DFT results

romarchite (SnO), freestanding sheet, 2 monolayers; LDA; E_vac − E_VBM 4.8 eV; vs experiment: SnO (P4/nmm): ionisation energy 4.65 eV (film, p-type, measured in air, photoelectron spectroscopy in air)